formula; symmetry; system; method; remark; bulk modulus [GPa]
Ru2PdNiSiGe3; #1; P1 order with 50% unlike pairs; PET-OMat-S (machine-learned potential); -; 154
La-Cu compound LaCu; #194; -; SevenNet-l3i5 (machine-learned potential); doubtful: it relaxed to a cell whose proportions differ from the given one's by over 8%; 45